Computed values

Co13Pt3 (space group P-6m2); r²SCAN; mass per unit volume: 11.95 g/cm3; energy relative to the most stable decomposition products: 40 meV/atom; atomization energy per atom: 4.95 eV/atom; D(EF): 0.82 per eV per atom
BaSi2 (space group P6/mmm), (21-31)-oriented surface; r²SCAN; surface energy: 0.4 J/m^2